Calculated properties

Ti$_{4}$Ta$_{4}$W$_{3}$ (C2/m), (100) face, 14.4 Å film | r2SCAN meta-GGA | surface energy σ: 2.22 J/m²
TaRuCo (P63/mmc), (10-10) surface, 10.9 Å film | DFT (PBEsol) | surface energy σ: 2.90 J/m²
ScNbGe (P4/nmm), (001) surface, 7.4 Å film | SCAN+rVV10 (remark: doubtful: it includes the strain energy of another functional's geometry) | surface energy σ: 1.30 J/m²
Li2NiO3 (C2/m), (010) surface, 4.2 Å film | r2SCAN meta-GGA (remark: doubtful: it includes the strain energy of another functional's geometry) | surface energy σ: 2.42 J/m²
YAsO (Imm2), (100) surface, 3.9 Å film | SG4 (remark: doubtful: it includes the strain energy of another functional's geometry) | surface energy σ: 0.75 J/m²
Ga2Si2O7 (C2/m), (110) surface, 4.8 Å film | DFT (PBEsol) | surface energy σ: 0.73 J/m²
Ti$_{4}$AlC$_{2}$S (P$\bar{6}$m2), (11$\bar{2}$0) face, 6.2 Å film | r2SCAN meta-GGA | surface energy σ: 2.40 J/m²
HfTi$_{2}$Si$_{2}$ (P4/mbm), (101) face, 10.5 Å film | DFT (PBEsol) | surface energy σ: 2.55 J/m²
Sr$_{2}$MgPt$_{2}$Sn$_{3}$ (Cm), (010) face, 4.4 Å film | HSE06 hybrid DFT (remark: doubtful: it includes the strain energy of another functional's geometry) | surface energy σ: 0.89 J/m²
Pt5Al (P4/mmm), (110) surface, 5.9 Å film | mBEEF (remark: doubtful: it includes the strain energy of another functional's geometry) | surface energy σ: 1.89 J/m²
La$_{5}$P$_{4}$As (Immm), (100) face, 8.5 Å film | HSE06 hybrid DFT (remark: doubtful: it includes the strain energy of another functional's geometry) | surface energy σ: 1.19 J/m²
PbCd$_{2}$ZnSe$_{4}$ (Cm), (010) face, 8.5 Å film | HSEsol (remark: doubtful: it includes the strain energy of another functional's geometry) | surface energy σ: 0.20 J/m²
Pd6NiIn5 (Immm), (001) surface, 12.9 Å film | r2SCAN meta-GGA | surface energy σ: 0.85 J/m²
Rb$_{2}$K$_{2}$BeAs$_{2}$ (R$\bar{3}$m), (11$\bar{2}$0) face, 14.2 Å film | PET-OMAD-S (machine-learned potential) | surface energy σ: 0.28 J/m²
RbAgH$_{2}$Br$_{4}$ (I222), (010) face, 4.0 Å film | DFT-LDA (remark: doubtful: it includes the strain energy of another functional's geometry) | surface energy σ: 0.15 J/m²
HgZn$_{2}$Se$_{3}$ (Cc), (010) face, 6.2 Å film | r²SCAN+rVV10 (remark: doubtful: it includes the strain energy of another functional's geometry) | surface energy σ: 0.45 J/m²
Pt$_{2}$CuIn$_{4}$ (R$\bar{3}$m), (10$\bar{1}$1) face, 3.7 Å film | HSE06 hybrid DFT (remark: doubtful: it includes the strain energy of another functional's geometry) | surface energy σ: 0.76 J/m²
Fe$_{2}$Co$_{2}$Al$_{7}$ (C2/m), (100) face, 8.9 Å film | HSE06 hybrid DFT (remark: doubtful: it includes the strain energy of another functional's geometry) | surface energy σ: 1.91 J/m²
SrAg$_{2}$Te$_{2}$ (P$\bar{3}$m1), (10$\bar{1}$1) face, 3.5 Å film | r2SCAN meta-GGA | surface energy σ: 0.30 J/m²
Sn$_{2}$MnTe$_{4}$ (C2/m), (100) face, 13.5 Å film | SevenNet-l3i5 (machine-learned potential) | surface energy σ: 0.18 J/m²
TaNi$_{2}$P$_{2}$ (P$\bar{3}$m1), (10$\bar{1}$1) face, 13.8 Å film | DFT (PBEsol) | surface energy σ: 1.23 J/m²
MgPdF$_{6}$ (R$\bar{3}$), (10$\bar{1}$0) face, 4.3 Å film | DFT-LDA (remark: doubtful: it includes the strain energy of another functional's geometry) | surface energy σ: 0.99 J/m²
Nb$_{5}$Te$_{4}$ (I4/m), (101) face, 13.7 Å film | r²SCAN+SOC (remark: doubtful: it includes the strain energy of another functional's geometry) | surface energy σ: 1.00 J/m²
Ta2RuN3 (P-62m), (10-10) surface, 8.9 Å film | mBEEF (remark: doubtful: it includes the strain energy of another functional's geometry) | surface energy σ: 2.82 J/m²
Zr$_{5}$Se$_{4}$ (I4/m), (110) face, 21.9 Å film | BEEF-vdW (remark: doubtful: it includes the strain energy of another functional's geometry) | surface energy σ: 0.57 J/m²
VGe$_{2}$ (P6$_{2}$22), (11$\bar{2}$0) face, 4.0 Å film | DFT (PBEsol) | surface energy σ: 1.40 J/m²
MnFe$_{5}$Ni$_{4}$ (P4mm), (110) face, 3.4 Å film | SevenNet-l3i5 (machine-learned potential) | surface energy σ: 1.50 J/m²
Ta$_{10}$Nb$_{3}$ (P$\bar{1}$), (010) face, 16.2 Å film | r²SCAN+SOC (remark: doubtful: it includes the strain energy of another functional's geometry) | surface energy σ: 2.88 J/m²
Fe$_{5}$Co$_{6}$Al (Immm), (001) face, 11.9 Å film | DFT (PBEsol) | surface energy σ: 2.77 J/m²
Mo$_{2}$PtC (P$\bar{3}$m1), (10$\bar{1}$0) face, 10.0 Å film | PET-OMAD-S (machine-learned potential) | surface energy σ: 2.13 J/m²
YZr$_{4}$Ru$_{5}$ (P4/mmm), (101) face, 9.6 Å film | DFT (PBEsol) | surface energy σ: 2.60 J/m²
AgCu2 (I4/mmm), (110) surface, 7.7 Å film | HSE06 hybrid DFT (remark: doubtful: it includes the strain energy of another functional's geometry) | surface energy σ: 1.09 J/m²